First-principles data

Sc3Au2Zn2 [Cmmm] by r²SCAN -> width of hyperbolic range 0.00 eV, mean interband ε2 from 800 to 2500 nm 36
V6RuRh5 [P2/m] by r²SCAN -> magnetic moment 0.0 μB/atom